| Crystal | Symmetry | Theory | Result | lab value |
|---|---|---|---|---|
| rhombohedral GeTe | - | r2SCAN+rVV10 | calculated VBM–CBM gap 0.51 eV | optical gap = 0.8 eV (crystalline, approximate absorption edge, probably Burstein-shifted above the true gap) |
| potassium thallium iron oxide K₂TlFe₃O₆ | P1 | HSE06 | calculated VBM–CBM gap 3.87 eV | - |
| yttrium scandium titanium nitride YSc₂TiN₄ | I4/mmm | r2SCAN | mass density 5.03 g/cc; energy relative to the most stable decomposition products 100 meV/atom; cohesive energy 6.47 eV per atom; DOS at EF 0.19 per eV per atom | - |
| sodium sulfide Na₂S | P2₁/m | r2SCAN | E_f -1.23 eV per atom | Na2S (Fm-3m): formation enthalpy = -89.8 kcal/mol (291 K) |
| SiS₂OF₆ | P1 | r2SCAN+D4 | energy relative to the most stable decomposition products 164 meV/atom | - |
| AlBeLi₂NaS₄ | C2 | r2SCANh | calculated VBM–CBM gap 4.92 eV | - |
| rubidium molybdenum fluoride Rb₂MoF₆ | I4/m | r2SCAN+U | mass density 3.75 g/cc; energy relative to the most stable decomposition products 27 meV/atom | - |
| intermetallic NiPd₃ | R3̄m | r2SCAN | bulk elastic modulus 182 GPa | - |
| intermetallic PdPtCu₂ | Fm3̄m | r2SCAN | E_f -0.13 eV per atom | - |
| intermetallic Hf₆NiAl₂ | P6̄2m | r2SCAN | net magnetization 0.00 Bohr magnetons per atom | - |
| potassium manganese iron phosphide KMnFeP₂ | P4₂/mmc | r2SCAN+rVV10 | cell volume per atom 20.3 A^3/atom | - |
| cobalt fluoride Co₂F₇ | P1 | r2SCANh | E_f -2.00 eV per atom | - |